Compound, Space group, System, Theory, Result
RhGeO₄, I4₁md, "double counting: following, kelvin: 600", PBEsol+DMFT at 600 K, magnetic-ion PDOS normalized to the total DOS at the poorer DMFT gap edge (0 when the gap is absent or determined by a wide band) 0.0 %
KCu(CN)₂, C2/m, -, r2SCAN, ΔH_f -0.1 eV atom⁻¹
V₃Ru₂Ir₄Ga₃, Imm2, -, r2SCAN, net spin moment 0.0 μB/atom
Rb₂WSe₄, Pnma, -, r2SCAN+rVV10, ΔH_f -1.0 eV atom⁻¹